Simulation summary

RPBE predicts that the Σ27 (552)[1-10] symmetric tilt grain boundary in bcc Fe (remark: the same calculation in r2SCAN missed its lab check) has an excess energy of the grain boundary per unit area of 1.629 J/m^2.
r²SCAN predicts that the Σ3(55-1)/(117)[1-10] asymmetric tilt GB in diamond cubic C (remark: not checked against measurements; the boundary was relaxed in a higher electronic state) has an excess energy of the grain boundary per unit area of 3.036 J/m^2 and a grain boundary expansion (excess volume per unit area) of 0.21 angstrom.
HSE06 gives the Σ25 (430)[001] symmetric tilt grain boundary in diamond-cubic Si (remark: not checked against measurements; may depend on the cell's size) an excess energy of the grain boundary per unit area of 0.666 J/m^2.
GGA-PBEsol gives the symmetrical tilt grain boundary (11-26)[1-100] in hcp zirconium (remark: the same calculation in r2SCAN missed its lab check; a lower structure may exist; may depend on the cell's size) an excess energy of the grain boundary per unit area of 0.583 J/m^2.
RPBE predicts that the symmetrical Σ5 (310) tilt boundary about [001] in fcc copper (remark: the same calculation in r2SCAN missed its lab check) has an excess energy of the grain boundary per unit area of 0.787 J/m^2.
GGA-PBEsol gives the (22-43) twin boundary in WC-type MoP (remark: not checked against measurements) an excess energy of the grain boundary per unit area of 1.928 J/m^2.
r²SCAN gives the asymmetric 58° grain boundary (5 -7 2 11)/(5 -3 -2 -1) in hcp Ru (remark: not checked against measurements) an excess energy of the grain boundary per unit area of 2.18 J/m^2.
r²SCAN predicts that the Σ25 (534)[11-2] symmetric tilt grain boundary in CsCl-type RuAl (remark: not checked against measurements) has an excess energy of the grain boundary per unit area of 1.385 J/m^2 and a V_exc per unit area of 0.26 angstrom.